formula	space group	system	functional	remark	formation energy for E<sub>F</sub> in the middle of the band gap [eV]	most stable charge state with the Fermi level at midgap [e]
rutile F<sub>2</sub>Mg	P4<sub>2</sub>/mnm, No. 136	zirconium-on-magnesium substitution, atoms exchanged with reservoirs of the pure elements	r2SCAN with HSE06 band edges	an unsure finite-size correction; not checked against measurements	0.33	2
wurtzite AlN	P63mc	interstitial B, with the pure elements as reservoirs	rev-vdW-DF2 with HSE06 band edges	a lower state may be missing; not checked against measurements	5.26	1